Calculated properties

formula; space group; functional; work function φ [eV]
Nb4Ru (10-10); R-3m, No. 166; r²SCAN; 3.8